{"compound": "SrBeF4", "space_group": "No. 14", "method": "diffusion Monte Carlo on cohesion (with LDA's fixed nodes)", "DMC atomization energy per atom [eV atom⁻¹]": 5.43}
{"compound": "Sc2O2Se", "space_group": "No. 194", "method": "diffusion Monte Carlo on cohesion (with LDA's fixed nodes)", "DMC atomization energy per atom [eV atom⁻¹]": 6.34}
{"compound": "AlSiCN", "space_group": "No. 156", "method": "diffusion Monte Carlo on cohesion (with LDA's fixed nodes)", "DMC atomization energy per atom [eV atom⁻¹]": 6.13}
{"compound": "Sc2Se3", "space_group": "No. 70", "method": "diffusion Monte Carlo on cohesion (with LDA's fixed nodes)", "DMC atomization energy per atom [eV atom⁻¹]": 4.99, "experiment": "cohesive energy = 4.91 eV per atom (heats of formation)"}
{"compound": "Na3ScBr6", "space_group": "P-31c", "method": "diffusion Monte Carlo on cohesion (with LDA's fixed nodes)", "DMC atomization energy per atom [eV atom⁻¹]": 3.439}
{"compound": "alpha-TeO2", "space_group": "No. 92", "method": "diffusion Monte Carlo on cohesion (with LDA's fixed nodes)", "DMC atomization energy per atom [eV atom⁻¹]": 3.52, "experiment": "cohesive energy = 241.8 kcal/mol"}
{"compound": "Na2BaS2", "space_group": "No. 164", "method": "diffusion Monte Carlo on cohesion (with LDA's fixed nodes)", "DMC atomization energy per atom [eV atom⁻¹]": 3.73}
{"compound": "As2Te2S", "space_group": "No. 166", "method": "diffusion Monte Carlo on cohesion (with LDA's fixed nodes)", "DMC atomization energy per atom [eV atom⁻¹]": 2.662}
{"compound": "Cs2K(CO3)F", "space_group": "C2", "method": "diffusion Monte Carlo on cohesion (with LDA's fixed nodes)", "DMC atomization energy per atom [eV atom⁻¹]": 4.54}
{"compound": "RbHCl2", "space_group": "No. 140", "method": "diffusion Monte Carlo on cohesion (with LDA's fixed nodes)", "DMC atomization energy per atom [eV atom⁻¹]": 2.90}
{"compound": "BaSF", "space_group": "No. 12", "method": "diffusion Monte Carlo on cohesion (with LDA's fixed nodes)", "DMC atomization energy per atom [eV atom⁻¹]": 4.91}
{"compound": "(C4H4N2)(C2I2)", "space_group": "No. 2", "method": "diffusion Monte Carlo on cohesion (with LDA's fixed nodes)", "DMC atomization energy per atom [eV atom⁻¹]": 4.52}
{"compound": "Mg2SiO4", "space_group": "No. 164", "method": "diffusion Monte Carlo on cohesion (with LDA's fixed nodes)", "DMC atomization energy per atom [eV atom⁻¹]": 5.78}
{"compound": "Ca3BN3", "space_group": "P4/mmm", "method": "diffusion Monte Carlo on cohesion (with LDA's fixed nodes)", "DMC atomization energy per atom [eV atom⁻¹]": 4.93}
{"compound": "SiSe", "space_group": "No. 36", "method": "diffusion Monte Carlo on cohesion (with LDA's fixed nodes)", "DMC atomization energy per atom [eV atom⁻¹]": 3.95}
{"compound": "Si2(CN2)N2", "space_group": "Aea2", "method": "diffusion Monte Carlo on cohesion (with LDA's fixed nodes)", "DMC atomization energy per atom [eV atom⁻¹]": 5.95}